| crystal | system | theory | remark | quadrupole coupling C_Q of ¹⁷O [MHz] |
|---|---|---|---|---|
| reduced-density amorphous InGaZnO4 (ρ = 5.24 g cm⁻³) | O atom (bonded to 1 Ga and 2 Zn; 3.68 Å from the defect) at an O vacancy (charge 0; the missing O was bonded to 2 In and 2 Zn; nearest metals In at 1.8 Å, In at 2.2 Å, Zn at 2.5 Å and Zn at 2.6 Å) | LAK on r2SCAN geometries | such values missed their lab check; a learned potential made the glass | 4.77 |